Calculated properties

According to r²SCAN+rVV10, monoclinic C15H16N2O (space group Cc) has a m_e* at 16° from c of 1.8 m0, a m_e* at 16° from the (100) plane normal of 4.4 m0 and an electron effective mass along b of 8.1 m0.
According to r2SCAN meta-GGA, Y2NiGa2 (space group C2/m) has a ρ × λ (worst axis) of 64.4 ×10⁻¹⁶ Ω m².